* monoclinic hafnium(IV) oxide, missing O atom complexed with Nb at the Hf position (v_O–Nb_Hf), O site in a shell of 4 Hf, mean radius 2.20 Å, charge states +1 and 0 with net moments of 0 μB and 1 μB respectively: HISS mass-weighted displacement ΔQ between charge states +1 and 0 1.82 amu^½ Å, peak atomic displacement for the +1/0 charge-state pair 0.10 Å
* low quartz (silicon(IV) oxide), Ir interstitial (Irᵢ), spin state with total moment 0 μB for defect charge -1 and 1 μB for defect charge -2, metastable form of the defect at charge -1: HSE06 mass-weighted displacement ΔQ between charge states -1 and -2 4.80 amu^½ Å, peak atomic displacement for the -1/-2 charge-state pair 0.34 Å
* beta-Si3N4 (P63/m), interstitial Pt, net spin 1 μB at charge -1 and 0 μB at charge -2: HISS (remark: one charge is never the lowest (negative U)) mass-weighted displacement ΔQ between charge states -1 and -2 1.50 amu^½ Å, peak atomic displacement for the -1/-2 charge-state pair 0.11 Å
* diamond cubic Si (Fd-3m), Zn on Si's site next to interstitial Li, net spin 1 μB at charge 0 and 0 μB at charge -1: HSE06 mass-weighted displacement ΔQ between charge states 0 and -1 1.31 amu^½ Å, peak atomic displacement for the 0/-1 charge-state pair 0.09 Å
* 4H-carborundum (P6₃mc, hexagonal), H interstitial complexed with the H interstitial (Hᵢ–Hᵢ), total magnetization (μB): 1 for q = -1, 0 for q = -2: HSE06 (remark: one charge is never the lowest (negative U); the pair isn't bound at some charges) mass-weighted displacement ΔQ between charge states -1 and -2 1.08 amu^½ Å, peak atomic displacement for the -1/-2 charge-state pair 0.24 Å